- NaLiAl2S4 in C2221: PBEsol incompressibility 35 GPa
- SSeTi in P3m1, #156: PBE+D3(BJ) incompressibility 42 GPa